First-principles data

wurtzite GaN (P63mc), Mn on Ga's site next to interstitial F, charge +2, spin 1/2, about Cs symmetry, nucleus: Ga with 4 N at 1.92 to 2.01 Å, 3.04 Å from the atom with the most spin, mean of 2 alike by DFT-HSE06 (remark: may be spin-contaminated) → quadrupole coupling eQVzz/h of ⁶⁹Ga 25.0 MHz, field-gradient asymmetry η 0.21, net spin on the atom (in its Voronoi cell) 0.005 electrons, net s spin on the atom (in its PAW sphere) 0.002 electrons, net p spin on the atom (in its PAW sphere) 0.004 electrons